At the PBEsol on r²SCAN geometries level, the (111) CTB in AlAs in No. 216 (rotation-type twin, free-carrier density 10×10²⁰ e⁻/cm³) (remark: not checked against measurements) shows a planar fault energy of 24.7 mJ/m². According to r2SCAN meta-GGA, interstitial H₂ in amorphous Ga-Zn-O (Ga:Zn = 5:1) (n-type limit with EF at the CBM, vs. H₂ gas) (remark: a learned potential made the glass; not checked against measurements) has a standard deviation in the energy of formation of non-dissociated H₂ across sites adjoining voids (net charge 0) of 0.13 eV. At the scalar-relativistic ωB97M-V level, an isolated pair of neutral V and Ba atoms (lowest electronic state found, classical scattering by the repulsive part of the potential, by centre-of-mass energy) (remark: not checked against measurements) shows a momentum-transfer cross section at 100 eV of 4.59 Å², a momentum-transfer cross section at 300 eV of 2.84 Å², a momentum-transfer cross section at 1000 eV of 1.49 Å² and a momentum-transfer cross section at 3000 eV of 0.775 Å². According to HSE06 on r²SCAN+rVV10 geometries, a two-layer ZrSe₂ slab with parallel orientation and AbC-AbC stacking order (stacking order: bottom → top, anions: uppercase) (remark: not checked against measurements) has a calculated band-gap energy of 1.11 eV.